First-principles data

Formula; System; Method; Remark; net Rh growth per cycle at 100 °C [atoms/nm²]; net Rh growth per cycle at 200 °C [atoms/nm²]
[RhCl(PF₃)₂]2 + O₂ + NH₃ thermal ALD of Rh on an Rh(111) substrate, reactants dosed in the order listed; doses: 10 Pa for 2 s then 100 Pa for 10 s then 100 Pa for 10 s, with 5 s purges; a mean-field microkinetic model on rev-vdW-DF2 (worse than guessing on published processes); "this model missed its lab check; no growth of Rh, with solid RhO2 favoured; that may be false, as this functional puts deposition too far uphill"; 0.00; 0.00